First-principles data

pristine β-Si3N4(0001), surface Si atom (bonded to 3 N and H; 0.3 Å below the adsorbate-free surface's top heavy atom) beside intact adsorbed GeH4, 0.67 nm⁻² coverage
functional: PBEsol ΔSCF on r2SCAN+rVV10 geometries
remark: its lab check passed, but had no case like this; the surface is metastable, as it has a lower form; at best metastable, as a reacted form is lower
core-level Si 2p3/2 binding energy (from the vacuum level of the adsorbate-free surface, calibrated to one measured line): 106.79 eV
core-level Si 2p3/2 binding-energy shift (relative to the substrate's own line): 0.06 eV

TiSi2(001) (Strukturbericht C54, clean surface), surface Si atom (bonded to Si and 4 Ti, and to Ta of the adsorbate; 0.1 Å below the adsorbate-free surface's top heavy atom; one of 2 alike) beside reacted TaF5 (split into F4Ta (on Si and Ti) and F (on Ti)), 0.64 nm⁻² coverage
functional: RPBE ΔSCF on r2SCAN+rVV10 geometries
remark: its lab check passed, but had no case like this; the thin slab distorts; the surface is metastable, as it has a lower form; other products may be lower
core-level Si 2p3/2 binding energy (from the Fermi level, calibrated to one measured line): 99.01 eV
core-level Si 2p3/2 binding-energy shift (relative to the substrate's own line): -0.07 eV

Si(100)-(2×1):H with H–Si–Si–H dimers, surface Si atom (bonded to 4 Si, and to Cu of the adsorbate; 1.1 Å below the adsorbate-free surface's top heavy atom) beside the adsorbed product of the step Si-H* + Cu(acac)2 → Si-Cu(acac)* + Hacac, 0.85 nm⁻² coverage
functional: PBEsol ΔSCF on r2SCAN+rVV10 geometries
remark: its lab check passed, but had no case like this; the product may have lower forms
core-level Si 2p3/2 binding energy (from the vacuum level of the adsorbate-free surface, calibrated to one measured line): 104.20 eV
core-level Si 2p3/2 binding-energy shift (relative to the substrate's own line): 0.21 eV

Si0.5Ge0.5(100)-p(2×2) (clean, asymmetric-dimer model), surface Si atom (bonded to Si and 2 Ge, and to O of the adsorbate; 0.6 Å below the adsorbate-free surface's top heavy atom) beside intact adsorbed O2, 0.82 nm⁻² coverage
functional: PBEsol ΔSCF on r2SCAN+rVV10 geometries
remark: one random arrangement of the alloy; at best metastable, as a reacted form is lower
core-level Si 2p3/2 binding energy (from the vacuum level of the adsorbate-free surface, calibrated to one measured line): 104.59 eV
core-level Si 2p3/2 binding-energy shift (relative to the substrate's own line): 0.30 eV

surface-fluorinated monoclinic HfO2(001) bearing 7.6 bridging fluorine atoms per square nanometer, Si atom (in F3Si; bonded to 3 F, and to O of the surface) of reacted SiF4 (split into F3Si (on Hf and O) and F (on Hf)), 0.95 nm⁻² coverage
functional: r2SCAN ΔSCF on r2SCAN+rVV10 geometries
remark: its lab check passed, but had no case like this; one of several forms of this termination; the surface is metastable, as it has a lower form; other products may be lower
core-level Si 2p3/2 binding energy (from the vacuum level of the adsorbate-free surface, calibrated to one measured line): 110.33 eV

pristine molybdenum (110) substrate, Si atom (in CH3Si; bonded to C, and to 4 Mo of the surface) of reacted SiMeCl3 (split into CH3Si (on Mo) and 3 × Cl (on Mo)), 0.89 nm⁻² coverage
functional: PBEsol ΔSCF on r2SCAN+rVV10 geometries
remark: its lab check passed, but had no case like this; other products may be lower
core-level Si 2p3/2 binding energy (from the Fermi level, calibrated to one measured line): 98.97 eV

clean (010) face of orthorhombic NiSi (Pnma, shortest axis b), Si atom (bonded to 3 C and N; one of 2 alike) of intact adsorbed SiMe3(NHSiMe3), 0.44 nm⁻² coverage
functional: r2SCAN ΔSCF on r2SCAN+rVV10 geometries
remark: its lab check passed, but had no case like this; the thin slab distorts; the surface is metastable, as it has a lower form; at best metastable, as a reacted form is lower
core-level Si 2p3/2 binding energy (from the Fermi level, calibrated to one measured line): 101.66 eV
core-level Si 2p3/2 binding-energy shift (relative to the substrate's own line): 2.09 eV
initial-state part of the Si 2p3/2 shift (relative to the substrate's own line): 0.36 eV
final-state (screening) part of the Si 2p3/2 shift (relative to the substrate's own line): 1.73 eV

am-SiO2 with a surface F concentration of 4.1 at./nm², surface Si atom (bonded to 4 O, and to C of the adsorbate; 2.9 Å below the adsorbate-free surface's top heavy atom) beside intact adsorbed 1,3-dimethylimidazol-2-ylidene, 0.69 nm⁻² coverage
functional: HSE06 ΔSCF on r2SCAN+rVV10 geometries
remark: its lab check passed, but had no case like this; one small patch, and a learned potential made the glass; the surface is metastable, as it has a lower form
core-level Si 2p3/2 binding energy (from the vacuum level of the adsorbate-free surface, calibrated to one measured line): 109.00 eV
core-level Si 2p3/2 binding-energy shift (relative to the substrate's own line): -0.57 eV

pristine cobalt (0001) substrate, Si atom (in SiH; bonded to H, and to 3 Co of the surface) of the adsorbed product of the step SiH2* → SiH* + H* (earlier: SiH4 dissociates at its bond to H, then the fragment gives H to the face), 1.19 nm⁻² coverage
functional: r2SCAN ΔSCF on r2SCAN+rVV10 geometries
remark: its lab check passed, but had no case like this; the product may have lower forms
core-level Si 2p3/2 binding energy (from the Fermi level, calibrated to one measured line): 99.05 eV

bare (11-20) face of 4H-SiC, surface Si atom (bonded to 3 C, and to Cl of the adsorbate; 0.1 Å below the adsorbate-free surface's top heavy atom) beside reacted SiMe3Cl (split into C2H6ClSi (on C and Si) and CH3 (on Si)), 0.93 nm⁻² coverage
functional: r2SCAN ΔSCF on r2SCAN+rVV10 geometries
remark: its lab check passed, but had no case like this; other products may be lower
core-level Si 2p3/2 binding energy (from the vacuum level of the adsorbate-free surface, calibrated to one measured line): 105.85 eV
core-level Si 2p3/2 binding-energy shift (relative to the substrate's own line): 0.32 eV
initial-state part of the Si 2p3/2 shift (relative to the substrate's own line): 0.19 eV
final-state (screening) part of the Si 2p3/2 shift (relative to the substrate's own line): 0.13 eV

bare CoSi2(111), ending in a Si-Co-Si trilayer, Si atom (bonded to 3 H, and to Co and Si of the surface) of intact adsorbed SiH3, coverage 0.91 per nm²
functional: r2SCAN ΔSCF on r2SCAN+rVV10 geometries
remark: its lab check passed, but had no case like this
core-level Si 2p3/2 binding energy (from the Fermi level, calibrated to one measured line): 99.90 eV
core-level Si 2p3/2 binding-energy shift (relative to the substrate's own line): 0.52 eV
initial-state part of the Si 2p3/2 shift (relative to the substrate's own line): 0.07 eV
final-state (screening) part of the Si 2p3/2 shift (relative to the substrate's own line): 0.45 eV

Ge(100)-(2×1), with one OH and one H on each dimer, and every OH on the same side of the row, Si atom (in Cl5Si2; bonded to 3 Cl and Si) of the adsorbed product of the step O-H* + Si2Cl6 → O-Si(SiCl3)Cl2* + HCl (SiCl3 = trichlorosilyl), coverage 0.78 per nm²
functional: PBEsol ΔSCF on r2SCAN+rVV10 geometries
remark: its lab check passed, but had no case like this; the product may have lower forms
core-level Si 2p3/2 binding energy (from the vacuum level of the adsorbate-free surface, calibrated to one measured line): 107.72 eV